Simulation summary

| crystal | symmetry | theory | remark | highest-frequency Γ mode without LO–TO splitting [1/cm] |
|---|---|---|---|---|
| CrMnAl2 | P4/mmm | HSEsol | doubtful; without LO-TO splitting | 297 |
| Rb2CdPbTe4 | I-42m | BLYP+D3 | without LO-TO splitting | 159 |
| indium fluoride | Pm-3m | DFT-PBEsol | without LO-TO splitting | 542 |
| C7H9NO6S | P-1 | SevenNet-l3i5+D3(BJ) (machine-learned potential) | without LO-TO splitting | 3186 |